LaY3Sc4O12 in Pm; r2SCAN; rms displacement along one axis at 0 K (La) 0.033 Å; rms displacement along one axis at 0 K (Y) 0.038 Å; rms displacement along one axis at 0 K (Sc) 0.039 Å; rms displacement along one axis at 0 K (O) 0.057 Å
CoMnO3 in R-3; PBEsol+U; strongest infrared line 508 cm-1; strongest infrared line's intensity 2473 km/mol; total infrared intensity 4017 km/mol; highest polar longitudinal frequency 651 cm-1
MgSrBaSbAs in Cmc2_1, #36, temperature: 300 K; r²SCAN+rVV10; cubic forces at classical thermal displacements percent of harmonic 18; four phonon percent of heat carrying phonons scattering 5; tunnelling percent of conductivity 4
CoHC5O4 in C2/m; r2SCAN; nearest neighbours (H–C) 1.08 Å; nearest neighbours (C–O) 1.25 Å; nearest neighbours (C–C) 1.39 Å; nearest neighbours (Co–O) 2.00 Å